Compound & Symmetry & Case & Method & Remark & Result \\
\hline
Ir(111), with a quarter layer of O in fcc hollows (2×2), after adsorbing 15.7 Cl per nm² & - & 1.02 nm² supercell & r²SCAN+rVV10 & a rebuilt layer, which a real surface needn't reach & avg. Bader partial charge prior to modification, surface Ir binding 1 added Cl 0.15 e; final-state mean Bader charge of surface iridium bonded to 1 added Cl 0.26 e; mean length of the intact back bonds to Ir, O before the modification (surface Ir bonded to 1 Cl of the added atoms) 2.690 Å; mean length of the intact back bonds to Ir, O after the modification (surface Ir bonded to 1 Cl of the added atoms) 2.673 Å \\
InGaZnO4 & P2/m & Ga on Zn's site next to a vacancy of O, with its cations ordered, on the O site with 3 In + 1 Zn neighbours at a mean 2.12 Å, net spin 0 μB at charge +3 and 1 μB at charge +2 & HSE06 hybrid DFT & one charge is never the lowest (negative U); the pair isn't bound at some charges; such barriers missed their lab check, and real ones can be far lower & classical activation energy for hole capture at charge +2, from the CC diagram 0.55 eV \\
baddeleyite-type hafnium oxide & - & F$_{\mathrm{O}}$-Sn$_{\mathrm{Hf}}$ pair, charge -1, on the O site with 3 Hf at 2.04 to 2.14 Å, atom: Sn with 6 O at 2.12 to 2.66 Å and 1 F at 2.38 Å, part of the defect & PBEsol ΔSCF on r²SCAN geometries & such values missed their lab check, which had only other elements & Sn 3d XPS chemical shift vs. Sn on the Hf site (q = 0) -1.74 eV \\
Cl diffusion into the Si-terminated NiSi$_2$(111) surface & - & 2.0 × 10¹⁴ Cl atoms/cm², migration from the most favorable site no deeper than 2.58 Å to the most favorable one 2.58–5.16 Å deep & BEEF-vdW + harmonic transition-state theory on rescaled rev-vdW-DF2 geometries and vibrations & not checked against measurements; a host atom moved far off its site; metastable, as a structure with a displaced host atom lies over 1 eV lower; a whole plane shifted sideways, so it may depend on the slab's size & base-10 logarithm of the rate constant in s⁻¹ at 200 °C 2.2; base-10 logarithm of the rate constant in s⁻¹ at 300 °C 4.0; base-10 logarithm of the rate constant in s⁻¹ at 400 °C 5.4 \\